{"compound": "triclinic Zn₂Ga₂Al₃", "space_group": "P-1, #2", "system": "neutral vacancy on the Ga sublattice, supercell of 28 atoms", "method": "WC", "density of states within about 0.4 eV of the Fermi level [states/eV per atom]": 0.375}
{"compound": "orthorhombic Nb₈RuAl₃C₄", "space_group": "Imm2, #44", "system": "neutral Ru self-interstitial, supercell of 32 atoms", "method": "DFT (LDA)", "density of states within about 0.4 eV of the Fermi level [states/eV per atom]": 0.477}
{"compound": "tetragonal Ce₅Si₃", "space_group": "I4/mcm, #140", "system": "Sn atom occupying a Si lattice site (10-fold site), sublattice concentration 1/12", "method": "DFT-PBEsol", "lattice constant a [Å]": 7.685, "lattice constant c [Å]": 12.64, "mean distance from the doped site to its 10 nearest neighbours [Å]": 3.187, "change in volume per atom [%]": 1.826}
{"compound": "RhSn2", "system": "(101) film, about 11 Å thick, with Ga for the outermost Sn", "method": "DFT-HSE06", "work function [eV]": 4.56}
{"compound": "In6AsSb5", "space_group": "C2", "system": "neutral Sb vacancy (site 2 of 5), 36-atom cell", "method": "DFT-r2SCAN", "mean outward shift of the defect site's first shell of neighbours [Å]": -0.218, "largest shift of a host atom [Å]": 0.743}
{"compound": "tetragonal MoRh₃Zn₂", "space_group": "P4/mmm, #123", "system": "(101)-oriented surface, t_film = 8.2 Å", "method": "WC", "work function [eV]": 4.41}
{"compound": "Ba2GaSn6", "space_group": "Fm-3m", "method": "DFT-PBEsol", "remark": "doubtful", "density of states within about 0.2 eV of the Fermi level [states/eV per atom]": 0.448}
{"compound": "rhombohedral Na₄CdAs₂", "space_group": "R-3m, #166", "method": "r²SCAN+rVV10", "calculated widest gap near the Fermi level [eV]": 0.798, "calculated gap between filled and empty levels [eV]": 0.798}
{"compound": "Ba8V7O22", "space_group": "R-3m", "method": "r²SCAN+D3(BJ)-ATM", "largest spin moment on one atom [μB]": 1.766}
{"compound": "SrPdIn4", "space_group": "P21/m", "system": "Ni substituting for Pd, 1 in 4", "method": "optB88-vdW", "density of states within about 0.4 eV of the Fermi level [states/eV per atom]": 0.414}
{"compound": "monoclinic In₃GaSe₂S₂", "space_group": "Pm, #6", "method": "HSE06@PBE", "calculated smallest direct gap [eV]": 1.361}
{"compound": "HfCo2B2", "space_group": "I4/mmm", "method": "DFT-r2SCAN", "calculated band gap [eV]": 0.00}
{"compound": "orthorhombic YMn₄Si₂", "space_group": "Cmmm, #65", "system": "neutral Si antisite on the Mn site (6-fold site), 28-atom cell, chemical potentials of the pure elements", "method": "DFT-PBEsol", "defect formation energy [eV]": 0.58}
{"compound": "tetragonal BaPbCl₄", "space_group": "P4/mmm, #123", "system": "(101)-oriented surface, t_film = 4.1 Å", "method": "rSCAN", "ionization energy [eV]": 7.24}
{"compound": "Hg2Zn3Se3STe", "space_group": "Pm", "method": "PET-OMAD-S (machine-learned potential)", "transverse speed of sound in a polycrystal [km/s]": 1.730, "elastic Debye temperature [K]": 197.1}
{"compound": "monoclinic K₂HgSeTe", "space_group": "P2₁/m, #11", "system": "(100)-oriented surface, t_film = 15.9 Å", "method": "HISS+SOC", "electron affinity [eV]": 2.41}
{"compound": "Au3Bi5Sb", "space_group": "P31m", "method": "PET-OMat-S (machine-learned potential)", "energy of formation [eV/atom]": 0.01}
{"compound": "rhombohedral Mo₈Ga₄₀Ge", "space_group": "R-3, #148", "system": "neutral vacancy on the Ga sublattice (site 7 of 8), supercell of 49 atoms", "method": "DFT-HSE06", "calculated gap between filled and empty levels [eV]": 0.000}
{"compound": "tetragonal ZrPbO₄", "space_group": "I4₁md, #109", "system": "(110)-oriented surface, t_film = 7.4 Å", "method": "DFT-HSE06", "mean distance to the nearest neighbour [Å]": 2.029, "distance between the film's outermost nuclei [Å]": 6.980, "shortest distance between two atoms [Å]": 1.973}
{"compound": "tetragonal Ti₃Ru₂Pt", "space_group": "P4/mmm, #123", "system": "(101)-oriented surface, t_film = 5.9 Å", "method": "vdW-DF3-opt1", "work function [eV]": 4.06}
{"compound": "In2AlAs3", "space_group": "P63mc", "system": "(10-10) surface, 7.3 Å film", "method": "DFT-HSE06", "mean distance to the nearest neighbour [Å]": 2.523, "distance between the film's outermost nuclei [Å]": 5.610, "shortest distance between two atoms [Å]": 2.372}
{"compound": "BaV2F12", "space_group": "P1", "method": "HISS", "calculated smallest direct gap [eV]": 5.818}
{"compound": "rhombohedral Pd₃Te₂", "space_group": "R32, #155", "system": "(0001)-oriented surface, t_film = 7.9 Å", "method": "DFT-r2SCAN", "surface energy [J/m2]": 1.07}
{"compound": "rhombohedral K₂TlSbCl₆", "space_group": "R3, #146", "system": "neutral vacancy on the K sublattice (site 2 of 2), 30-atom cell, chemical potentials of the pure elements", "method": "r²SCAN+D3(BJ)-ATM", "defect formation energy [eV]": 4.41}